crystal & symmetry & system & method & defect formation enthalpy ΔH$_f$ [eV] \\
\hline
trigonal Ta$_2$NbN$_3$ & P3 & neutral missing niobium atom (3-fold site), 36-atom cell, from the pure elements & SevenNet-0 (machine-learned potential) & 1.96 \\